Al₂CuPtTi₂ [#187]; MACE-MPA-0 (machine-learned potential); average volume per atom 15.0 A^3/atom
CuLiTi₄ [#65]; PBEsol; average volume per atom 15.3 A^3/atom